First-principles data

When a neutral Sr-site vacancy in Sr2GeAs4 (I-42d) (Sr-rich regime) is calculated with DFT-r2SCAN, the defect formation energy is 3.45 eV.
We ran r2SCAN+rVV10 on a neutral Te vacancy in Ba2Sr2GeTe2 (Fdd2) (Te-rich) and found that its defect formation energy is 4.48 eV.
When a neutral Se vacancy in Sr4GeSe2 (I-42d) (Se-rich) is calculated with DFT-r2SCAN, the defect formation energy is 4.89 eV.
When a neutral Cd-site vacancy in Cd2Sb2AsI (C2/c) (Cd-rich regime) is calculated with r2SCAN+rVV10, the defect formation energy is 1.96 eV.
We ran DFT-r2SCAN on a neutral O-site vacancy in CaAs2O6 (P-31m) (O-rich regime) and found that its defect formation energy is 4.18 eV.
We ran DFT-r2SCAN on a neutral O vacancy in Zn2SnO4 (P4122) (O-rich) and found that its defect formation energy is 4.21 eV.
We ran DFT-r2SCAN on a neutral Hf-site vacancy in scandium hafnium platinum germanide (ScHf6Pt7Ge7) (R3) (Hf-rich regime) and found that its defect formation energy is 4.66 eV.
When a neutral O-site vacancy in NiAs2O6 (P-31m) (O-rich regime) is calculated with DFT-r2SCAN, the defect formation energy is 3.86 eV.
When a neutral O-site vacancy in lanthanum copper aluminum oxide (La4CuAl3O12) (P2_1/c) (O-rich regime) is calculated with DFT-r2SCAN, the defect formation energy is 1.55 eV.
When a neutral Zn-site vacancy in zinc beryllium sulfide (Zn23Be2S24) (P1) (Zn-rich regime) is calculated with DFT-r2SCAN, the defect formation energy is 0.61 eV.